DFT results

At the r²SCAN+D3(BJ) level, MgS (P63mc) (remark: doubtful: it includes the strain energy of another functional's geometry) shows an E_form of -1.7 eV atom⁻¹. In experiments on MgS (Fm-3m), the formation enthalpy is -346 kJ/mol (298.15 K).